First-principles data

When the reaction O-H* + HfCp2Cl2 → O-Hf(C5H5)Cl2* + CpH (HfCp2Cl2 = dichlorobis(cyclopentadienyl)hafnium) at a full inhibitor layer of (dimethylamino)trimethylsilane (bound by SiMe3(NMe2) + H* → SiC3H9* + C2H7N; 2.5 per nm²), less one molecule per cell, on OH-terminated amorphous HfO2 (6.7 OH nm⁻²) (1.19 nm² cell) is calculated with r²SCAN+rVV10 (remark: not checked against measurements; from a constrained structure, not a true saddle; one patch of a glass that a learned potential made), the E_TS − E(separated reactants) is 1.30 eV, the activation barrier relative to the adsorbed state is 2.36 eV and the increase in TS energy caused by the inhibitor, relative to the uninhibited surface, each at its best site is 2.00 eV. We ran r²SCAN+rVV10 on the reaction PH3(g) → PH2* + H* (dissociative adsorption) at the two atoms of one dimer (bare Si and bare Si) on clean Si(001)-(2×1) surface with one Sn substituted just below the reaction site (2.36 nm² cell) and found that its transition-state interatomic distance of the P–Si bond made in the reaction is 2.28 Å, its transition-state interatomic distance of the H–Si bond made in the reaction is 2.04 Å, its d(P–H) at the TS (bond cleaved) is 1.57 Å and its lower bound on the imaginary frequency of the transition state is 912 1/cm.